{"formula": "Ag", "sg": "R-3m", "case": "at 8 GPa", "xc": "LDA", "density of states within about 0.2 eV of the Fermi level [states/eV per atom]": 0.273, "mean Fermi velocity [10⁵ m/s]": 12.98}